Calculated properties

* orthorhombic At1 Na1 O3 (space group Pnma): r²SCAN electron effective mass 1.40 m_0
* monoclinic Mg2 Ni1 O8 Ta2 (space group C2/c): r2SCAN+U electron effective mass 4.60 m_0